First-principles data

In the lab, CrBiO3 (perovskite, C2/c) shows a density of 8.715 g/cm³ (from unit-cell volume). According to r2SCAN+U, CrBiO3 [R3c] has a modulus of rigidity (G) of 76.8 GPa, an elastic modulus (E) of 194 GPa, a lateral contraction ratio ν of 0.27, a ρ_calc of 8.58 g cm⁻³, a bulk modulus B of 133 GPa and a universal anisotropy of 0.21.
At the DFT-r2SCAN level, Ga4Ni6Ca [P-6m2] shows a modulus of rigidity (G) of 49.8 GPa, an elastic modulus (E) of 133 GPa, a lateral contraction ratio ν of 0.34, a ρ_calc of 7.45 g cm⁻³, a bulk modulus B of 138 GPa and a universal anisotropy of 0.14.
At the r2SCAN+rVV10 level, MnCeRbSe3 [Cmcm] shows a modulus of rigidity (G) of 10.9 GPa, an elastic modulus (E) of 28.5 GPa, a lateral contraction ratio ν of 0.31, a ρ_calc of 4.70 g cm⁻³, a bulk modulus B of 23.0 GPa and a universal anisotropy of 12.
According to DFT-r2SCAN, Ag3Ca3AsP2 [P-62m] has a modulus of rigidity (G) of 43.7 GPa, an elastic modulus (E) of 109 GPa, a lateral contraction ratio ν of 0.24, a ρ_calc of 5.25 g cm⁻³, a bulk modulus B of 71.0 GPa and a universal anisotropy of 0.03.
According to r2SCAN+rVV10, FeRb3S3 [P21/c] has a modulus of rigidity (G) of 9.5 GPa, an elastic modulus (E) of 24.7 GPa, a lateral contraction ratio ν of 0.30, a ρ_calc of 3.28 g cm⁻³, a bulk modulus B of 20.3 GPa and a universal anisotropy of 0.52.
At the DFT-r2SCAN level, Ru2MgSi [Fm-3m] shows a modulus of rigidity (G) of 93.7 GPa, an elastic modulus (E) of 245 GPa, a lateral contraction ratio ν of 0.31, a ρ_calc of 8.03 g cm⁻³, a bulk modulus B of 212 GPa and a universal anisotropy of 0.00.
Measurements on Al3Pt2 (phase not stated) find a density of 9.862 g/cm³ (phase stable below 1794 K, X-ray). At the DFT-r2SCAN level, Al3Pt2 [P-3m1] shows a modulus of rigidity (G) of 85.2 GPa, an elastic modulus (E) of 219 GPa, a lateral contraction ratio ν of 0.28, a ρ_calc of 9.82 g cm⁻³, a bulk modulus B of 169 GPa and a universal anisotropy of 0.10.
At the DFT-r2SCAN level, ScAgAuZn [F-43m] shows a modulus of rigidity (G) of 23.8 GPa, an elastic modulus (E) of 66.5 GPa, a lateral contraction ratio ν of 0.40, a ρ_calc of 9.96 g cm⁻³, a bulk modulus B of 111 GPa and a universal anisotropy of 2.6.
At the r2SCAN+rVV10 level, LiH2F3 [Pnma] shows a modulus of rigidity (G) of 19.0 GPa, an elastic modulus (E) of 48.6 GPa, a lateral contraction ratio ν of 0.28, a ρ_calc of 2.30 g cm⁻³, a bulk modulus B of 36.6 GPa and a universal anisotropy of 1.8.
According to DFT-r2SCAN, Ru3Ta2Ca [P4/mmm] has a modulus of rigidity (G) of 85.6 GPa, an elastic modulus (E) of 216 GPa, a lateral contraction ratio ν of 0.26, a ρ_calc of 11.4 g cm⁻³, a bulk modulus B of 149 GPa and a universal anisotropy of 0.31.
According to DFT-r2SCAN, LaRu4B4 [P42/n] has a modulus of rigidity (G) of 105 GPa, an elastic modulus (E) of 273 GPa, a lateral contraction ratio ν of 0.31, a ρ_calc of 8.54 g cm⁻³, a bulk modulus B of 234 GPa and a universal anisotropy of 0.18.
At the r2SCAN+rVV10 level, Bi4InLa2 [P-4m2] shows a modulus of rigidity (G) of 25.9 GPa, an elastic modulus (E) of 66.3 GPa, a lateral contraction ratio ν of 0.28, a ρ_calc of 8.91 g cm⁻³, a bulk modulus B of 48.4 GPa and a universal anisotropy of 0.79.